rhombohedral potassium gallium hydride KGaH (No. 166) / r²SCAN / cell parameter a: 4.681 Å / unit-cell parameter c: 20.46 Å / theoretical density: 2.818 g cm⁻³
monoclinic lanthanum lutetium tantalum oxide LaLuTa2O8 (No. 5) / HSE / highest Gamma-point phonon wavenumber of the calculated cell: 825.2 1/cm / mixing energy relative to LuTaO4 and LaTaO4 in the C2/c structure: 20.87 meV/atom
tetragonal ordered Mg0.25Cd0.75Te (No. 121) / HSEsol / computed E_g: 1.81 eV
rhombohedral ordered Cd0.6Hg0.4Se (No. 160), biaxially strained by +1% in the (10-10) plane, cell otherwise fixed / r²SCAN / mean nearest-neighbor separation: 2.677 Å / shortest center-to-vertex distance in the Hg coordination polyhedron: 2.689 Å / longest Hg bond length in the first coordination shell: 2.695 Å
Be4Se3O (P-43m) / r²SCAN / theoretical density: 4.248 g cm⁻³ / mean nearest-neighbor separation: 1.946 Å / cell parameter a: 4.834 Å / mean distance between the selenium site and the 4 closest atoms: 2.215 Å
hexagonal tantalum copper germanide TaCuGe (No. 194), cell parameters taken from ZrCuGe / PET-OMat-S (machine-learned potential) / lowest optical-branch frequency at the BZ center (negative for an imaginary mode): 60.30 1/cm
hexagonal lanthanum copper silicide LaCu2Si3 (No. 191) / MACE-MPA-0 (machine-learned potential) / formation energy from the elements: -0.33 eV per atom
hexagonal strontium palladium oxide SrPdO3 (No. 182) / SevenNet-0 (machine-learned potential) / cell volume per atom: 15.8 Å^3/atom
trigonal In2CF2 (No. 164) / GGA-PBEsol (remark: without LO-TO splitting) / top zone-centre optical mode: 453 1/cm
hexagonal AlW4C2As (No. 187) / HSE / DOS near E_F (about ±0.2 eV): 0.486 states/eV per atom
monoclinic MgLi2GeSe2S2 (No. 5) / GGA-PBEsol / static dielectric constant ε_0: 7.6
tetragonal hafnium molybdenum antimonide Hf2MoSb (No. 123) / PBEsol+DMFT / largest persistent d-electron local moment in the paramagnet: 0.073 Bohr magnetons / largest instantaneous d-electron local moment: 1.643 Bohr magnetons / mass enhancement m*/m: 1.034
tetragonal barium rhodium gallium arsenide BaRh2GaAs (No. 107), +1% isotropic strain within the (100) plane / r²SCAN / cell volume per atom: 21.6 Å^3/atom
orthorhombic Pt2Pd2Mg intermetallic (No. 71) / r²SCAN / theoretical density: 13.69 g cm⁻³ / mean nearest-neighbor separation: 2.744 Å / cell parameter a: 2.798 Å / b-axis lattice constant: 3.926 Å / unit-cell parameter c: 13.85 Å / mean distance between the magnesium site and the 12 closest atoms: 2.777 Å
monoclinic Ga2AlCd3Sb3Te3 (No. 8) / HSE / mean nearest-neighbour (NN) distance of aluminum for a coordination number of 4: 2.690 Å / mean nearest-neighbour (NN) distance of gallium for a coordination number of 4: 2.689 Å
orthorhombic potassium lithium antimonide KLi2Sb (No. 38) / HSE / computed minimum vertical band gap: 1.200 eV
tetragonal Tl2SBr2Cl4 (No. 139) / DFT-LDA / bulk modulus B_0: 29 GPa
cubic lithium copper antimonide Li2CuSb (No. 216) / r²SCAN / cell volume per atom: 15.7 Å^3/atom
orthorhombic scandium hafnium nitride Sc2HfN2 (No. 71) / GGA-PBEsol (remark: without LO-TO splitting) / top zone-centre optical mode: 548 1/cm
cubic Sr4Ag intermetallic (No. 221) / HSE / lowest optical-branch frequency at the BZ center (negative for an imaginary mode): 38.76 1/cm
orthorhombic YCu4Ga intermetallic (No. 65) / TM (remark: doubtful: it includes the strain energy of another functional's geometry) / formation energy from the elements: -0.31 eV per atom
Hf4AuZnN2 (P-6m2) / HSE / cell volume per atom: 15.8 Å^3/atom
hexagonal lanthana (No. 164), +0.75% [1-100] uniaxial strain / GGA-PBEsol / static dielectric constant ε_0: 26.8; vs experiment: unstrained La2O3 (P-3m1): static permittivity 30 (approximate)
monoclinic Al6P3SbAs2 (No. 8) / r²SCAN / lowest optical-branch frequency at the BZ center (negative for an imaginary mode): 65.63 1/cm